[r2SCAN] ordered NaMo0.5W0.5In2F6 (I4/mmm) (remark: doubtful: the cells may be in different spin or electronic states, so their differences needn't come from the stated change): density ρ = 5.301 g/cm3, mean nearest-neighbour (NN) spacing = 2.263 Å, length of lattice vector a = 8.639 Å, cell parameter along the c axis = 8.504 Å, mean Mo–neighbor distance (6 nearest neighbors) = 2.066 Å, mean W–neighbor distance (6 nearest neighbors) = 2.069 Å